Simulation summary

Ag2AlH5 (P4/mmm); r2SCAN+SOC; formation energy per atom 0.45 eV/atom